Simulation summary

We ran HSE06 hybrid DFT on orthorhombic Y₃AsS₂ in Immm, orthorhombic and found that its electronic DOS in a window of about ±0.2 eV centered on the Fermi energy is 0.324 states/eV per atom. We ran r2SCAN meta-GGA on hexagonal Ca₃InO in P6₃/mmc, hexagonal and found that its electronic DOS in a window of about ±0.2 eV centered on the Fermi energy is 0.718 states/eV per atom.